Simulation summary

| Formula | Space group | System | Method | Electron affinity [eV] |
|---|---|---|---|---|
| Cs$_{2}$NaScH$_{6}$ | - | (110) film, ~9 Å thick | HSEsol | 1.85 |
| tetragonal Li$_{2}$O(001) surface | P4$_{2}$/mnm | 9.2 Å thick | rev-vdW-DF2 | 2.09 |
| trigonal Li$_{6}$NCl$_{3}$(11-20) surface | P-3m1 | 3.6 Å thick | TASK | 0.32 |
| orthorhombic Ag$_{2}$HgSI$_{2}$(100) surface | Cmc2$_{1}$ | 6.8 Å thick | PBEsol | 4.13 |